Computed values

gas-phase dissociation SiMe2(OSiMe3)2⁺ → CH3Si(O)(CH3)OSi(CH3)3⁺ (rearranged) + SiMe3, parent molecule: octamethyltrisiloxane by ωB97M-V//ωB97X-D3(BJ) (remark: not checked against measurements) → ΔE$_{diss}$(0 K) 2.78 eV
the gas-phase dissociation BMe2(OMe)⁺ → BMe(OMe)⁺ + CH3 by ωB97M-V//ωB97X-D3(BJ) (remark: not checked against measurements) → ΔE$_{diss}$(0 K) 0.43 eV
loss of F⁺ from gas-phase HfFCl$_3$⁺ leaving neutral HfCl$_3$ by ωB97M-V//ωB97X-D3(BJ) (remark: not checked against measurements) → ΔE$_{diss}$(0 K) 12.79 eV
gas-phase dissociation CH2=CMeCOOMe⁻ → CH3C(CH2)CO2 + CH3⁻, parent molecule: methyl methacrylate by ωB97M-V//ωB97X-D3(BJ) (remark: not checked against measurements; the ion is at best metastable) → ΔE$_{diss}$(0 K) 3.57 eV
the gas-phase dissociation SF⁺ → S⁺ + F by ωB97M-V//ωB97X-D3(BJ) (remark: not checked against measurements) → ΔE$_{diss}$(0 K) 3.98 eV
the gas-phase dissociation WO(NH2)2⁺ → WO(NH2) + NH2⁺ by ωB97M-V//ωB97X-D3(BJ) (remark: not checked against measurements) → ΔE$_{diss}$(0 K) 8.59 eV
gas-phase dissociation Rh(MeCp)(CO)⁺ → Rh(MeCp) + CO⁺ by ωB97M-V//ωB97X-D3(BJ) (remark: not checked against measurements) → ΔE$_{diss}$(0 K) 9.41 eV
reaction OsO$_3$F⁺(g) → OsO$_3$⁺(g) + F(g) by ωB97M-V//ωB97X-D3(BJ) (remark: not checked against measurements; unsure, as CCSD(T) disagrees) → ΔE$_{diss}$(0 K) 4.21 eV
gas-phase dissociation ZrCl(NMe2)⁺ → Zr(NMe2) + Cl⁺ by ωB97M-V//ωB97X-D3(BJ) (remark: not checked against measurements; a ground state's spin is unsure) → ΔE$_{diss}$(0 K) 12.03 eV
the gas-phase dissociation Zr(NH2)3(NMe2)⁻ → Zr(NH2)3 + NMe2⁻ by ωB97M-V//ωB97X-D3(BJ) (remark: not checked against measurements; more diffuse functions might bind the anion more; the ion is at best metastable) → ΔE$_{diss}$(0 K) 2.67 eV
the gas-phase dissociation MnCl(CO)5⁻ → Mn(CO)5 + Cl⁻ by ωB97M-V//ωB97X-D3(BJ) (remark: not checked against measurements) → ΔE$_{diss}$(0 K) 1.00 eV
loss of SiH3⁺ from gaseous Al(SiH3)Cl2⁺ to leave neutral AlCl2 by ωB97M-V//ωB97X-D3(BJ) (remark: not checked against measurements) → ΔE$_{diss}$(0 K) 1.51 eV